First-principles data

With r2SCAN+rVV10, we obtain for β-lead phosphate (remark: without LO-TO splitting) a highest zone-center phonon frequency of 1014 cm-1.